{"compound": "K on Mo's site in amorphous MoN", "system": "mean over sites", "method": "PBEsol on r²SCAN geometries", "remark": "not checked against measurements; a learned potential made the glass; only 1 site gave a value; sites were chosen for an easy hop of the host's atom", "binding energy to a neighbouring Mo vacancy (positive if they attract) [eV]": 1.77}
{"compound": "La at an Mo site in a-MoN", "system": "mean over sites", "method": "PBEsol on r²SCAN geometries", "remark": "not checked against measurements; a learned potential made the glass; some hops differ from the host atom's; sites were chosen for an easy hop of the host's atom", "binding energy to a neighbouring Mo vacancy (positive if they attract) [eV]": 1.73}